DFT results

Al4SnAs2Se (space group I-42m)
functional: TM
harmonic mean of the directional hole effective masses: 0.374 m₀

HgGa₄P₄Se (space group R3m)
functional: DD-r2SCANH+SOC
calculated lowest direct band-gap energy E_dir: 1.633 eV

D022 HfAl₃
functional: HSE
lowest Γ-point phonon frequency excluding acoustic modes (imaginary reported as negative): 133.4 cm^-1

magnesium mercury beryllium telluride (MgHg₂BeTe₄) (space group P4̄m2)
functional: GGA-PBEsol
elastic constant C13: 37.30 GPa
elastic constant C33: 60.27 GPa
elastic constant C44: 19.60 GPa
Poisson's ratio from the Hill-averaged bulk and shear moduli: 0.341
vL (polycrystal): 3.191 km s⁻¹
isotropic aggregate VS: 1.569 km s⁻¹